r2SCAN run on Rb2Au6SnSi (R3m) finished: volume per atom = 26 Å³ per atom